DFT results

compound, symmetry, functional, result
Ba3GaAlSi2, Imm2, r²SCAN, mean Bader basin volume (Ba) 31.0 Å³; mean Bader basin volume (Ga) 28.2 Å³; mean Bader basin volume (Al) 17.2 Å³; mean Bader basin volume (Si) 39.7 Å³
Cr2Pd5Pt5, C2/m, r²SCAN, mean Bader basin volume (Cr) 9.8 Å³; mean Bader basin volume (Pd) 14.6 Å³; mean Bader basin volume (Pt) 17.1 Å³
Ti3Mo2Si3, Amm2, r²SCAN, mean Bader basin volume (Ti) 10.1 Å³; mean Bader basin volume (Mo) 17.6 Å³; mean Bader basin volume (Si) 17.5 Å³
Sc4CoBi, C2/c, r²SCAN, mean Bader basin volume (Sc) 15.6 Å³; mean Bader basin volume (Co) 28.7 Å³; mean Bader basin volume (Bi) 44.2 Å³
ordered Rb0.5K1.5Te, P-4m2, r2SCAN+rVV10, mean Bader basin volume (Rb) 32.5 Å³; mean Bader basin volume (K) 25.9 Å³; mean Bader basin volume (Te) 71.3 Å³
C9H12BrN3O4S, P-1, r2SCAN+rVV10, mean Bader basin volume (C) 9.0 Å³; mean Bader basin volume (H) 6.0 Å³; mean Bader basin volume (O) 16.4 Å³; mean Bader basin volume (N) 12.8 Å³; mean Bader basin volume (S) 4.5 Å³; mean Bader basin volume (Br) 32.0 Å³
Ti2VNi, P4/mmm, r²SCAN, mean Bader basin volume (Ti) 11.4 Å³; mean Bader basin volume (V) 16.8 Å³; mean Bader basin volume (Ni) 17.9 Å³
Hf3Fe, Immm, r²SCAN, mean Bader basin volume (Hf) 18.5 Å³; mean Bader basin volume (Fe) 20.6 Å³
Ti5Nb2Mo5, C2/m, r²SCAN, mean Bader basin volume (Ti) 11.2 Å³; mean Bader basin volume (Nb) 17.1 Å³; mean Bader basin volume (Mo) 21.0 Å³
La2RhAl3, R-3m, r²SCAN, mean Bader basin volume (La) 22.2 Å³; mean Bader basin volume (Rh) 26.2 Å³; mean Bader basin volume (Al) 18.2 Å³
BaAlNpO6, P312, r²SCAN, mean Bader basin volume (Ba) 25.9 Å³; mean Bader basin volume (Al) 3.2 Å³; mean Bader basin volume (Np) 13.4 Å³; mean Bader basin volume (O) 15.9 Å³
BaRh2GaGe, I4mm, r²SCAN, mean Bader basin volume (Ba) 25.8 Å³; mean Bader basin volume (Rh) 20.6 Å³; mean Bader basin volume (Ga) 18.5 Å³; mean Bader basin volume (Ge) 20.0 Å³
Ba2CuIr3O12, P-1, r2SCAN+U, mean Bader basin volume (Ba) 24.2 Å³; mean Bader basin volume (Cu) 9.2 Å³; mean Bader basin volume (Ir) 10.8 Å³; mean Bader basin volume (O) 11.9 Å³
Y4Au3Si, Pmm2, r²SCAN, mean Bader basin volume (Y) 16.2 Å³; mean Bader basin volume (Au) 31.9 Å³; mean Bader basin volume (Si) 28.9 Å³
La3Ir2Ge7, Cmmm, r²SCAN, mean Bader basin volume (La) 21.5 Å³; mean Bader basin volume (Ir) 23.1 Å³; mean Bader basin volume (Ge) 20.5 Å³
ordered La2Sn0.5Ge0.5Te, P2/m, r2SCAN+rVV10, mean Bader basin volume (La) 24.8 Å³; mean Bader basin volume (Sn) 43.8 Å³; mean Bader basin volume (Ge) 39.1 Å³; mean Bader basin volume (Te) 44.2 Å³
BaPt2InSn, P2_1/m, r²SCAN, mean Bader basin volume (Ba) 25.5 Å³; mean Bader basin volume (Pt) 27.2 Å³; mean Bader basin volume (In) 21.1 Å³; mean Bader basin volume (Sn) 20.9 Å³
Sr3Sn2Si2, Immm, r²SCAN, mean Bader basin volume (Sr) 21.6 Å³; mean Bader basin volume (Sn) 42.3 Å³; mean Bader basin volume (Si) 29.2 Å³
PdSO4, Cc, r2SCAN+rVV10, mean Bader basin volume (Pd) 18.8 Å³; mean Bader basin volume (S) 3.6 Å³; mean Bader basin volume (O) 14.4 Å³
Cs2MoC2O4S5, Pna2_1, r²SCAN, mean Bader basin volume (Cs) 38.1 Å³; mean Bader basin volume (Mo) 10.9 Å³; mean Bader basin volume (C) 6.4 Å³; mean Bader basin volume (O) 17.2 Å³; mean Bader basin volume (S) 29.9 Å³
VCo2Pt2, Cmcm, r²SCAN, mean Bader basin volume (V) 9.1 Å³; mean Bader basin volume (Co) 10.9 Å³; mean Bader basin volume (Pt) 17.5 Å³
Ti2CuZn6, Cmmm, r²SCAN, mean Bader basin volume (Ti) 12.0 Å³; mean Bader basin volume (Cu) 14.3 Å³; mean Bader basin volume (Zn) 15.5 Å³
YZn5, P6_3/mmc, r²SCAN, mean Bader basin volume (Y) 16.4 Å³; mean Bader basin volume (Zn) 16.7 Å³
Pr2MoC2, P4_2/mnm, r²SCAN, mean Bader basin volume (Pr) 21.4 Å³; mean Bader basin volume (Mo) 17.6 Å³; mean Bader basin volume (C) 14.7 Å³
Ag6InO8(NO3), Fmm2, r²SCAN, mean Bader basin volume (Ag) 15.6 Å³; mean Bader basin volume (In) 12.2 Å³; mean Bader basin volume (N) 5.8 Å³; mean Bader basin volume (O) 11.9 Å³
AgScNpSe4, Imma, r2SCAN+rVV10, mean Bader basin volume (Ag) 23.9 Å³; mean Bader basin volume (Sc) 10.8 Å³; mean Bader basin volume (Np) 20.4 Å³; mean Bader basin volume (Se) 32.6 Å³
SrCuAlSi2, I-4m2, r²SCAN, mean Bader basin volume (Sr) 17.6 Å³; mean Bader basin volume (Cu) 16.0 Å³; mean Bader basin volume (Al) 8.3 Å³; mean Bader basin volume (Si) 25.1 Å³
Ho5Ge3C, P6_3/mcm, r²SCAN, mean Bader basin volume (Ho) 17.0 Å³; mean Bader basin volume (Ge) 31.7 Å³; mean Bader basin volume (C) 16.9 Å³
Ag2CuGaF6, P2_1/c, r²SCAN, mean Bader basin volume (Ag) 18.4 Å³; mean Bader basin volume (Cu) 11.4 Å³; mean Bader basin volume (Ga) 6.5 Å³; mean Bader basin volume (F) 12.0 Å³
KV2IO8, C2/m, r²SCAN, mean Bader basin volume (K) 20.9 Å³; mean Bader basin volume (V) 7.9 Å³; mean Bader basin volume (I) 12.3 Å³; mean Bader basin volume (O) 17.8 Å³
C18H38FeN14Ni, P-1, r2SCAN+rVV10, mean Bader basin volume (Ni) 9.4 Å³; mean Bader basin volume (Fe) 7.8 Å³; mean Bader basin volume (C) 8.5 Å³; mean Bader basin volume (N) 15.7 Å³; mean Bader basin volume (H) 5.0 Å³
NiSO4, Pnma, r2SCAN+U, mean Bader basin volume (Ni) 9.1 Å³; mean Bader basin volume (S) 3.4 Å³; mean Bader basin volume (O) 13.4 Å³